DFT results

Formula, Symmetry, Functional, Remark, Energy of mixing from ZnGaAlS4 and ZnGaAlO4 in the I-4 structure [meV/atom]
ZnGaAlS3O, P1, PBEsol+D3(BJ), doubtful: it includes the strain energy of another functional's geometry, 33.23